DFT results

compound; symmetry; theory; reflectance (450 nm) [%]; reflectance (550 nm) [%]; reflectance (633 nm) [%]; reflectance (650 nm) [%]
tetragonal ScCr₂Al₄; I4/mmm; DFT-r2SCAN; 51; 50; 52; 52
Ti4VB6; Cmmm; DFT-r2SCAN; 44; 46; 52; 53
monoclinic Y₂Pd₂Ge; C2/c; DFT-r2SCAN; 44; 50; 52; 53
hexagonal Ti₃RhIr₂Ga₃; P-62m; DFT-r2SCAN; 54; 57; 58; 58
monoclinic BaPt₄Ge; C2/m; DFT-r2SCAN; 51; 55; 54; 55
triclinic Mg₂In₃Sn₂; P-1; DFT-r2SCAN; 86; 86; 85; 85
hexagonal Y₄GaC₂Bi; P-6m2; DFT-r2SCAN; 39; 48; 51; 51
orthorhombic BaRhAs₂; Fmm2; DFT-r2SCAN; 38; 41; 40; 40
Pd5AlSe; P4/mmm; DFT-r2SCAN; 56; 59; 67; 68
CaY2; P-3m1; DFT-r2SCAN; 51; 55; 55; 56
YSc2PdO; P4/mmm; DFT-r2SCAN; 38; 47; 43; 43
rhombohedral ordered Ba₀.₂₅Sr₀.₇₅Mg₂; R3m; DFT-r2SCAN; 49; 73; 78; 78
A15 triniobium germanide; -; DFT-r2SCAN; 54; 56; 57; 57
monoclinic Au₆Zn₅Sn; P2/m; DFT-r2SCAN; 73; 75; 77; 77
orthorhombic CaGa₄Al₂; Cmcm; DFT-r2SCAN; 62; 67; 62; 61
hexagonal SrPt₆Ga₄; P-6m2; DFT-r2SCAN; 54; 54; 56; 57